Computed values

Within HSE06@PBE, the CdZnSe2 (11-20) surface [P3m1] (d_slab = 4.1 Å) is found to have an ionisation energy of 6.62 eV. sodium thioarsenate [I-43m] was studied in PET-MAD-S 1.6 (machine-learned potential), where its E_form equals -0.95 eV/atom. HfVO4 [P21] was studied in r2SCAN meta-GGA, where its computed maximum bandgap in the neighbourhood of the Fermi energy equals 0.940 eV and its computed occupied-unoccupied gap equals 0.152 eV. The (11-20) surface of GaAlO3 [R3c] (7.4 Å film) was studied in PBE+D3 (remark: doubtful: it includes the strain energy of another functional's geometry), where its surface energy per unit area equals 2.01 J/m^2. Within DFT (PBEsol), a (111)-oriented film of LaIn3 (t ≈ 8 Å, outermost In atoms replaced with Cd) is found to have an avg. NN distance rNN of 3.147 Å, a thickness d from the bottommost to the topmost atom of 5.473 Å and a nearest-neighbor distance between a substituted site and the rest of the film of 3.145 Å. the BeHg2Zn (0 0 1) surface [P21] (d_slab = 6.3 Å) was studied in DFT (PBEsol), where its vacuum work function equals 4.32 eV. Within SevenNet-l3i5+D3(BJ) (machine-learned potential), a nanosheet of Sn2S3Se [Cm] (1-layer slab) is found to have a cleavage energy Ecl of 0.33 J/m^2. Within DFT (PBEsol), Zn2SSe [R3m] is found to have a volume of 20.7 Å³ per atom.